Calculated properties

| Compound | Symmetry | Case | Theory | Remark | Surface energy per unit area [J/m2] |
|---|---|---|---|---|---|
| BaMo2F8 | Immm | (010) surface, 12.5 Å film | r²SCAN | not the ground state | 0.1 |
| orthorhombic RuMoNb₃ | Cmcm | (110) facet, 8.7 Å film | PET-OMat-S (machine-learned potential) | - | 2.6 |
| orthorhombic Ga₂Pd₃Mg₃ | Cmcm | (001) facet, 13.1 Å film | MACE-MPA-0 (machine-learned potential) | - | 0.9 |
| tetragonal Bi₄Y₅S | I4/m | (001) facet, 9.2 Å film | HSE03 | doubtful: it includes the strain energy of another functional's geometry | 0.5 |
| Sc6Te3SeS2 | C2/m | (010) surface, 17.4 Å film | PET-OMat-S (machine-learned potential) | - | 0.9 |
| trigonal AlWN₂ | P3m1 | (112̄0) facet, 4.5 Å film | PET-OMAD-S (machine-learned potential) | - | 1.9 |
| tetragonal PdFeZr₂ | P4/mmm | (110) facet, 9.0 Å film | r²SCAN | - | 1.6 |
| RhSb | Pnma | (001) surface, 15.8 Å film | HSEsol | doubtful: it includes the strain energy of another functional's geometry | 1.2 |
| cubic CoCaNaH₆ | F4̄3m | (110) facet, 7.3 Å film | SevenNet-0 (machine-learned potential) | - | 0.4 |
| tetragonal AlGa₂Zr | I4̄m2 | (100) facet, 7.7 Å film | r²SCAN+SOC | - | 1.6 |
| tetragonal NiFeHfSi₂ | I4̄m2 | (100) facet, 3.7 Å film | HSE06 | doubtful: it includes the strain energy of another functional's geometry | 2.3 |
| tetragonal Cs₂TeCl₄I₂ | I4/mmm | (101) facet, 12.5 Å film | PET-OMat-S (machine-learned potential) | - | 0.0 |